Computed values

r2SCAN+U gives V₂NbBaO₈ (C2/m) a theoretical energy gap Eg in the insulating spin channel of 3.46 eV.

DFT-r2SCAN predicts that Pu₃Tl₅O₁₂ (P6̄2m) has a theoretical energy gap Eg in the insulating spin channel of 1.91 eV.

r2SCAN+rVV10 predicts that U₂MgCs₂S₆ (C2/m) has a theoretical energy gap Eg in the insulating spin channel of 3.25 eV.

DFT-r2SCAN predicts that Sn₂Co₃Se₂ (R3̄m) has a theoretical energy gap Eg in the insulating spin channel of 0.56 eV.

DFT-r2SCAN gives Ce₃O₃S₂ (Pnma) a theoretical energy gap Eg in the insulating spin channel of 2.26 eV.

r2SCAN+U gives Np₂Cs₅F₁₂ (P1̄) a theoretical energy gap Eg in the insulating spin channel of 6.38 eV.

DFT-r2SCAN predicts that LaCo4Sb12 (Im-3) has a theoretical energy gap Eg in the insulating spin channel of 0.88 eV.

r2SCAN+rVV10 gives AlMnSr₂Se₅ (Cmc2₁) a theoretical energy gap Eg in the insulating spin channel of 1.90 eV.

r2SCAN+rVV10 gives AlMn₃Te₆ (Pm) a theoretical energy gap Eg in the insulating spin channel of 0.78 eV.

r2SCAN+rVV10 gives K3PbNp3S8 (R-3m) a theoretical energy gap Eg in the insulating spin channel of 2.11 eV.

r2SCAN+rVV10 predicts that EuKS₂ (R3̄m) has a theoretical energy gap Eg in the insulating spin channel of 3.48 eV.

DFT-r2SCAN gives Cr₂Se₃ (P3̄1c) a theoretical energy gap Eg in the insulating spin channel of 1.29 eV.